Calculated properties

Formula & Symmetry & Functional & Density of states N(E) averaged over approximately EF ± 0.4 eV [states/eV per atom] \\
\hline
TiMoGe4 & P2/c, monoclinic & LDA & 0.476 \\